monoclinic (P21/c) HfO2, clamped to the polar phase's (101) plane at -1% biaxial strain, in its own lowest orientation | r2SCAN+rVV10 (remark: the monoclinic phase is strongly distorted) | mean Bader charge of Hf: 2.73 e | mean Bader charge of O: -1.37 e
polar orthorhombic (Pca21) Hf0.5Zr0.5O2, on a (111) polar-phase template at -3% epitaxial strain, in its own energetically favored orientation, one Hf16Zr16O64 quasirandom configuration | r2SCAN+rVV10 | mean Bader charge of Hf: 2.72 e | mean Bader charge of Zr: 2.69 e | mean Bader charge of O: -1.35 e